Crystal	Symmetry	Case	Method	Remark	Result
a (001) superlattice of perovskite CaTiO3 and CaZrO3	-	1 and 1 cation planes in turn, stress-free, space group P21, pseudocubic axes a ≤ b, single domain at 0 K and fixed strain	DFT-LDA	the same calculation in r2SCAN+rVV10 missed its lab check; the cell is polar, so this may be a frozen ferroelectric's response; r2SCAN+rVV10 overestimates undoped CaTiO3's permittivity	directionally averaged static relative permittivity εr 63.2; zero-frequency relative permittivity along the layer normal 45.3; a-axis static dielectric constant 92.8; static permittivity εb 51.7; static k value in the c direction 45.3
ZrHfO4	Pc	Y_Zr-V_O associate, polar orthorhombic phase, Hf and Zr in alternate (001) planes, charge +2, spin 1/2, on the O site with 1 Hf and 2 Zr at a mean 2.11 Å, about C1 symmetry, nucleus: Zr with 7 O at 2.02 to 2.27 Å, 3.07 Å from the atom with the most spin	DD-PBE0 on HSE06 geometries	the isotropic part is numerically unsure by about 3 MHz; the isotropic part lacks core polarization	isotropic ⁹¹Zr HFCC 3.51 MHz
Hf(HF)NF(a) → HfNF(a) + HF(a), HfN(100), Hf/N termination	-	-	rev-vdW-DF2	freeing the products takes more than this barrier; a reactant or product has no intact minimum	Hf-F bond length in the transition state (breaking bond) 3.28 angstrom; magnitude of the TS imaginary frequency with the slab atoms held fixed 63 cm⁻¹; q_ads(TS), net Bader charge -0.96 e; zero-point energy contribution to the forward activation barrier 0.00 eV
alpha-cristobalite SiO2 (101) surface carrying 4.9 × 10¹⁴ single silanols/cm²	-	band of the antisymmetric C-H stretch of CH3 bonded to Si (6 modes per cell) at the reacting site before the step O-SiMe3* + SiCl4 → O-SiCl3* + SiMe3Cl (earlier: SiMe3(NMe2) binds at O-H and loses NMe2 as HNMe2), in-plane cell area of 1.6 nm²	HSE06-D3(BJ)	not checked against measurements	infrared intensity I⊥ (per cell, field perpendicular to the surface plane) 12 km/mol
interstitial O atom near the interface of a HfO2 layer on Si(001)	-	6.5 Å into the amorphous HfO2 from interface 1, the upper (001) face of Si against HfO2, bonded to 3 Hf + 1 O at charge 0, bonded to 3 Hf at charge -2	HSE	one site in one model	net spin moment, q = 0 0.00 μ_B; shortest bond length of the O atom, to O, charge state 0 1.417 angstrom; partial charge of the oxygen atom from intrinsic atomic orbitals, charge state 0 -0.39 e
an N vacancy near the interface of Al2O3 on Al0.25Ga0.75N(0001)	-	3.5 Å into the Al0.25Ga0.75N from interface 2, the N face, (000-1), of Al0.25Ga0.75N against Al2O3, at a site bonded to 4 Ga	HISS	one site in one model; a metastable level in HSE06; the same calculation in HSE06 missed its lab check	Fermi level position above the Al0.25Ga0.75N VBM where the stable charge state changes between +2 and +1 1.41 eV; Fermi level position above the Al0.25Ga0.75N VBM where the stable charge state changes between +1 and 0 3.92 eV; Fermi level position above the Al0.25Ga0.75N VBM where the stable charge state changes between 0 and -1 3.84 eV
F on O's site in amorphous In-Ga-Zn oxide (In:Ga:Zn = 2:1:3)	-	at an O site originally bonded to In at 2.05 Å, Zn at 2.16 Å, In at 2.28 Å, In at 2.29 Å	DD-PBE0	a learned potential made the glass; not checked against measurements; one site in one model	Fermi level, counted upwards from the conduction band minimum, at which the ion takes two electrons and parts into a neutral O vacancy and a distant ion (charge +1) 0.46 eV
La on Hf's site in a stack of monoclinic HfO2(010) between Mo(110) electrodes	-	monoclinic HfO2 region, 5.4 Å away from the last atomic plane of the electrode at interface 1, bonded to 7×O, 9.4×10¹³ cm⁻²	HSE	one site in one model; a hybrid's energy for a metal is a doubtful reference; not checked against measurements	formation energy for an electron chemical potential equal to the electrode Fermi level, using double-hcp La and hcp Hf as elemental references 0.93 eV
Ge–Ge bond scission in Ge(GeH3)2(OH)-GeH3 (Ge cluster model) by aqueous OH⁻ in the presence of N(CH3)4⁺	-	direct reaction with 1 M pre-associated etchant without forming an adduct, 3 extra explicit solvent waters	PBE0-D3(BJ)/SMD//B3LYP-D4	this method missed its lab check; the change with temperature is unreliable; ωB97M-V's barriers for Ge and SiGe are far above those from measured etch rates	log10 k (Eyring, per bond, k in s⁻¹, 80 °C, 1 M preassociated etchant) 0.2
bilayer of MoSiGeN4 (N-Si-N-Mo-N-Ge-N from the bottom) with its upper layer shifted 5/12 of the cell's long diagonal from AbBcBbA AcCbCcA stacking	-	sites lettered from the bottom, anions in capitals, AbBcBbA BaAcAaB is at 1/3	r2SCAN+rVV10	not checked against measurements	stacking energy relative to AbBcBbA BaAcAaB 15.83 meV per unit cell; interlayer gap Δz between the interfacial atomic planes 2.893 angstrom; Δφ (electrostatic potential in vacuum, above minus below) -1100.2 mV
adsorbate-free RuAl(110)	-	ordered monolayer of the alkyne C14H26 (R-C≡CH → RCC* + ½ H2, R = dodecyl), 3.19 × 10¹⁴ molecules/cm², 2 per cell	optB88-vdW on rev-vdW-DF2 geometries	not checked against measurements; r2SCAN+rVV10's magnetism here may be an artefact; noisy by about 0.05 eV	surface work function prior to functionalisation 4.92 eV
amorphous InGaZnO_x (In/Ga/Zn molar ratio 1/2/1)	-	Zn atom (bonded to 5 O; to 6 O without the defect; 2.73 Å from the defect) at interstitial H (charge +1; as a hydroxyl; nearest metals Ga at 2.4 Å, Ga at 2.4 Å, Zn at 2.6 Å, Zn at 2.7 Å and In at 2.8 Å)	r²SCAN	such values missed their lab check; a learned potential made the glass	⁶⁷Zn NQCC (C_Q) -19.4 MHz; EFG tensor asymmetry 0.24
a-InGaZnO4 obtained at a quenching rate of 270 K ps⁻¹	-	In atom (bonded to 5 O; 2.67 Å from the defect) at interstitial H (charge +1; as a hydroxyl; nearest metals Zn at 2.3 Å, Zn at 2.6 Å, In at 2.7 Å, Ga at 2.7 Å and Zn at 2.7 Å)	LAK on r2SCAN geometries	such values missed their lab check, which had only other elements; a learned potential made the glass	¹¹⁵In nuclear quadrupole coupling constant (C_Q) 344 MHz
amorphous InGaZnO_x (In/Ga/Zn molar ratio 4/1/1)	-	In atom (bonded to 6 O; 3.60 Å from the defect) at an O vacancy holding one H (charge -1; as H on metal; the missing O was bonded to 3 In; nearest metals In at 1.4 Å, In at 2.2 Å, In at 2.6 Å, In at 3.6 Å and Ga at 3.8 Å)	r²SCAN	not checked against measurements; a learned potential made the glass; metals trap two of the electrons, and in HSE06 such forms are almost never as stable as charge +1; includes a lasting rearrangement of the glass; without the cell's charged background, about 0.2 eV higher per unit of positive charge; with the core hole its sign may differ	initial-state ΔBE(In 1s) vs. the In mean in the defect-free film -0.53 eV; initial-state contribution to the In 1s binding energy shift, referenced to the same atom with no defect present -0.01 eV
MoF5 adsorbed on Mo(110) precovered with 10.7 CO per nm²	-	1.12 nm² cell	r2SCAN+rVV10//rev-vdW-DF2	the same calculation in rev-vdW-DF2 missed its lab check on clean surfaces	Ead (negative = bound) -1.80 eV
GaN	-	Sr_Ga defect, charge 0, spin 1/2, about Cs symmetry, nucleus: N with 4 Ga at 1.92 to 1.96 Å, 2.82 Å from the atom with the most spin, mean of 2 alike	HSE	-	site-projected net spin of p character (PAW sphere) 0.038 electrons